Calculated properties

GGA-PBEsol run on TiMg in P4/nmm (remark: without LO-TO splitting) finished: ω_max(Γ) = 281 cm⁻¹
HSE06 hybrid DFT run on AuV₄C₂P in P6̄m2, #187 finished: formation energy from the elements = -0.66 eV atom⁻¹